DFT results

Crystal  Case  Theory  Remark  Result
gas-phase reaction ZrCp2(NMe2)2 → ZrCp2H(NMe2) + MeN=CH2  -  PBE0-D3(BJ)  not checked against measurements  activation enthalpy at 298 K (one step) 196.6 kJ/mol; activation entropy at 298 K and 1 bar (one step) -6 J/(mol K)
the gas-phase silylation SnCl4 + SiH4 → Sn(SiH3)Cl3 + HCl  -  PBE0-D3(BJ)//ωB97X-D3(BJ)  not checked against measurements  activation enthalpy at 298 K (from separated reactants, singlet path) 174.1 kJ/mol
gas-phase reaction V(NMe2)4 + NH3 → V(NH2)(NMe2)3 + HNMe2  -  r2SCAN-D4//PBE0-D3(BJ)  not checked against measurements; the barrier from the reactants' complex may be much higher  activation enthalpy at 298 K (one step, from separated reactants) 60.2 kJ/mol
gas-phase abstraction Co(tmeda)Cl2 + SiH3 → Co(tmeda)Cl + SiH3Cl  tmeda: tetramethylethylenediamine  r2SCAN-D4//ωB97X-D3(BJ)  the same calculation in ωB97M-V missed its lab check on activation energies; the saddle lies below the separated products  activation enthalpy at 298 K (from separated reactants, triplet path) -86.5 kJ/mol
gas-phase oxidative addition Ir(acac)(cod) + NH3 → IrH(acac)(NH2)(cod)  acac: acetylacetonate, cod: 1,5-cyclooctadiene  ωB97M-V//ωB97X-D3(BJ)  this method missed its lab check on activation energies  activation enthalpy at 298 K (from separated reactants, singlet path) 136.5 kJ/mol
gas-phase reaction InMe2(NHtBu) → InMe2(NH2) + Me2C=CH2  -  CCSD(T)//PBE0-D3(BJ)  not checked against measurements  activation enthalpy at 298 K (one step) 272.3 kJ/mol
gas-phase reaction Al(CH3CH(CH2)CH3)2(iPr-amd) → AlH(CH3CH(CH2)CH3)(iPr-amd) + CH3C(CH2)CH3  iPr-amd: N,N'-diisopropylacetamidinate  r2SCAN-D4//PBE0-D3(BJ)  the same calculation in ωB97M-V missed its lab check on main-group barriers  activation enthalpy at 298 K (one step) 170.3 kJ/mol
gas-phase reaction WF4 + SiH4 → WHF3 + SiH3F  -  PBE0-D3(BJ)  not checked against measurements; the products need a change of spin; oxidative addition wasn't searched  activation enthalpy at 298 K (one step, from separated reactants) 44.1 kJ/mol; activation entropy at 298 K and 1 bar (one step, from separated reactants) -136 J/(mol K)
the gas-phase reaction YCp3 + NH3 → YCp2(NH2) + CpH  -  r2SCAN-D4//PBE0-D3(BJ)  not checked against measurements; the saddle lies below the separated products; the barrier from the reactants' complex may be much higher  activation enthalpy at 298 K (one step, from separated reactants) 46.2 kJ/mol
gas-phase reaction Bi(NEtMe)3 + NH3 → Bi(NH2)(NEtMe)2 + HNEtMe  -  r2SCAN-D4//PBE0-D3(BJ)  not checked against measurements; the barrier from the reactants' complex may be much higher  activation enthalpy at 298 K (one step, from separated reactants) 41.8 kJ/mol
gas-phase reaction Si(CH3)3(N(CH3)2) + SiH(OSiH3)3 → Si(CH3)3(Si(OSiH3)3) + HN(CH3)2  second reactant: a molecular model of a hydride; surface modeled: silica  ωB97M-V//ωB97X-D3(BJ)  not checked against measurements  activation enthalpy at 298 K (from separated reactants, singlet path) 182.6 kJ/mol
gas-phase reaction Te(NHtBu)2 → Te(NH2)(NHtBu) + Me2C=CH2  -  PBE0-D3(BJ)  not checked against measurements  activation enthalpy at 298 K (one step) 254.0 kJ/mol; activation entropy at 298 K and 1 bar (one step) 3 J/(mol K)
gas-phase reaction AlHCl2 → AlCl + HCl  -  ωB97M-V//PBE0-D3(BJ)  this method missed its lab check on main-group barriers  activation enthalpy at 298 K (one step) 289.1 kJ/mol
gas-phase reaction SiHCl3 + HF → SiHFCl2 + HCl  -  ωB97M-V//PBE0-D3(BJ)  not checked against measurements; the barrier from the reactants' complex may be much higher  activation enthalpy at 298 K (one step, from separated reactants) 105.8 kJ/mol; Gibbs energy of activation at 298 K and 1 bar (one step, from separated reactants) 145 kJ/mol; Gibbs energy of activation at 500 K and 1 bar (one step, from separated reactants) 173 kJ/mol; Gibbs energy of activation at 700 K and 1 bar (one step, from separated reactants) 202 kJ/mol
gas-phase reaction Mo(OEt)5 → MoH(OEt)4 + MeCHO  -  ωB97M-V//PBE0-D3(BJ)  not checked against measurements  activation enthalpy at 298 K (one step) 168.1 kJ/mol; Gibbs energy of activation at 298 K and 1 bar (one step) 169 kJ/mol; Gibbs energy of activation at 500 K and 1 bar (one step) 169 kJ/mol; Gibbs energy of activation at 700 K and 1 bar (one step) 169 kJ/mol
gas-phase reaction ZrCl3(NHMe) → ZrHCl3 + HN=CH2  -  r2SCAN-D4//PBE0-D3(BJ)  not checked against measurements; the saddle lies below the separated products  activation enthalpy at 298 K (one step) 186.0 kJ/mol
gas-phase reaction InCl2(StBu) → InCl2(SH) + Me2C=CH2  -  PBE0-D3(BJ)  not checked against measurements  activation enthalpy at 298 K (one step) 191.9 kJ/mol; activation entropy at 298 K and 1 bar (one step) 26 J/(mol K)
the gas-phase abstraction GeH4 + CH3 → GeH3 + CH4  -  PBE0-D3(BJ)//ωB97X-D3(BJ)  the same calculation in ωB97M-V missed its lab check on activation energies  activation enthalpy at 298 K (from separated reactants, doublet path) 7.6 kJ/mol
gas-phase NH$_{3}$ oxidative addition at the rhodium center of [Rh(acac)(CO)] affording [RhH(acac)(NH$_{2}$)(CO)]  acac: acetylacetonate  r2SCAN-D4//ωB97X-D3(BJ)  the same calculation in ωB97M-V missed its lab check on activation energies  activation enthalpy at 298 K (from separated reactants, singlet path) -32.4 kJ/mol
gas-phase reaction BH2Me → BH + CH4  -  r2SCAN-D4//PBE0-D3(BJ)  not checked against measurements  activation enthalpy at 298 K (one step) 378.1 kJ/mol
gas-phase reaction TeH(SMe) → Te + MeSH  -  PBE0-D3(BJ)  not checked against measurements; the saddle lies below the separated products; the products need a change of spin  activation enthalpy at 298 K (one step) 117.3 kJ/mol; activation entropy at 298 K and 1 bar (one step) -5 J/(mol K)
gas-phase reaction MoO2Br2 + SiH(OSiH3)3 → MoH(O)2Br + SiBr(OSiH3)3  second reactant: a molecular model of a hydride; surface modeled: silica  ωB97M-V//ωB97X-D3(BJ)  not checked against measurements  activation enthalpy at 298 K (from separated reactants, singlet path) 97.6 kJ/mol
gas-phase reaction Sc(vinyl)3 → ScH(vinyl)2 + C2H2  -  ωB97M-V//PBE0-D3(BJ)  not checked against measurements; the saddle lies below the separated products  activation enthalpy at 298 K (one step) 148.7 kJ/mol; Gibbs energy of activation at 298 K and 1 bar (one step) 150 kJ/mol; Gibbs energy of activation at 500 K and 1 bar (one step) 150 kJ/mol; Gibbs energy of activation at 700 K and 1 bar (one step) 150 kJ/mol
the gas-phase oxidative addition Ru(C6H6) + CH3OH → RuH(C6H6)(CH3O)  -  r2SCAN-D4//ωB97X-D3(BJ) (ωB97X-V for some structures)  the same calculation in ωB97M-V missed its lab check on activation energies  activation enthalpy at 298 K (from separated reactants, triplet path) -13.5 kJ/mol
the gas-phase reaction ZnEt2 + NH3 → ZnEt(NH2) + C2H6  -  CCSD(T)//PBE0-D3(BJ)  not checked against measurements; the barrier from the reactants' complex may be much higher  activation enthalpy at 298 K (one step, from separated reactants) 104.4 kJ/mol
the gas-phase reaction Co(acac)(CO)2 + H2 → CoH(CO)2 + Hacac  acac: acetylacetonato  r2SCAN-D4//PBE0-D3(BJ)  not checked against measurements; the saddle lies below the separated products; a ground state's spin is unsure; oxidative addition wasn't searched  activation enthalpy at 298 K (one step, from separated reactants) 88.2 kJ/mol
abstraction reaction IrCl3 + H → IrCl2 + HCl in the gas phase  -  r2SCAN-D4//ωB97X-D3(BJ)  the same calculation in ωB97M-V missed its lab check on activation energies; the saddle lies below the separated products; strong spin-orbit coupling is left out  activation enthalpy at 298 K (from separated reactants, quartet path) -175.3 kJ/mol
gas-phase reaction AlCl3 + H2O → AlCl2(OH) + HCl  -  PBE0-D3(BJ)//ωB97M-V  not checked against measurements; the saddle lies below the separated products; the reactants first form a complex; the barrier from the reactants' complex may be much higher  activation enthalpy at 298 K (one step, from separated reactants) -23.1 kJ/mol
gas-phase reaction Ga(NEt2)3 + H2O → Ga(NEt2)2(OH) + HNEt2  -  r2SCAN-D4//PBE0-D3(BJ)  not checked against measurements; the saddle lies below the separated products; the reactants first form a complex; the barrier from the reactants' complex may be much higher  activation enthalpy at 298 K (one step, from separated reactants) -37.6 kJ/mol
the gas-phase reaction In(OMe)3 + H2S → In(OMe)2(SH) + MeOH  -  CCSD(T)//PBE0-D3(BJ)  not checked against measurements; the reactants first form a complex; the barrier from the reactants' complex may be much higher  activation enthalpy at 298 K (one step, from separated reactants) -43.7 kJ/mol
reaction of SnCl$_{2}$ with HCOOH to form Sn(HCOO)Cl and HCl in the gas phase  -  PW6B95-D3(BJ)//ωB97X-D3(BJ)  the same calculation in ωB97M-V missed its lab check on activation energies  activation enthalpy at 298 K (from separated reactants, singlet path) 3.6 kJ/mol
gas-phase reaction Fe(acac)3 + HF → FeF(acac)2 + Hacac  acac: acetylacetonato  PBE0-D3(BJ)//ωB97M-V  not checked against measurements; a ground state's spin is unsure; the barrier from the reactants' complex may be much higher  activation enthalpy at 298 K (one step, from separated reactants) 27.8 kJ/mol